Calculated properties

compound & system & theory & remark & initial-state In 1s binding-energy shift (relative to its element's mean in the defect-free film) [eV] & initial-state In 1s binding-energy shift (relative to the same atom without the defect) [eV] \\
\hline
non-crystalline In2O3 & In atom (bonded to 5 O; to 6 O without the defect; 2.88 Å from the defect) at interstitial H (charge -1; as H on metal; nearest metals In at 1.9 Å, In at 2.1 Å, In at 2.9 Å, In at 3.3 Å and In at 3.4 Å) & DFT (r2SCAN) & not checked against measurements; a learned potential made the glass; usually not the lowest form at this charge; without the cell's charged background, about 0.2 eV higher per unit of positive charge; with the core hole its sign may differ & 0.11 & -0.13 \\